Within the RPA on the volume (on r2SCAN's orbitals), Li2SbF5 (space group Cm, #8) is found to have a volume in the random-phase approximation of 13.80 Å3/atom.

Al5Zn2Ag4La2Ca (space group Immm, #71) was studied in r2SCAN, where its V/N equals 20.7 Å3/atom.